Computed values

* intermetallic CaMgIn (#194): r2SCAN meta-GGA volume per atom 26.9 A^3/atom
* intermetallic MgHfAu6 (#12): r2SCAN meta-GGA volume per atom 17.7 A^3/atom
* SbTe2 (#164): r²SCAN+rVV10 volume per atom 31.8 A^3/atom
* Y6Se5S (#12): r2SCAN meta-GGA volume per atom 23.6 A^3/atom
* thallium scandium tin bromide (TlScSn2Br8) (#2): r²SCAN+rVV10 volume per atom 31.2 A^3/atom
* CsTcHBr6 (P-1): r²SCAN+rVV10 volume per atom 29.1 A^3/atom
* RbTiBr5 (Imm2): r²SCAN+rVV10 volume per atom 40.7 A^3/atom
* calcium palladium arsenide (CaPd2As) (#62): r2SCAN meta-GGA volume per atom 18.5 A^3/atom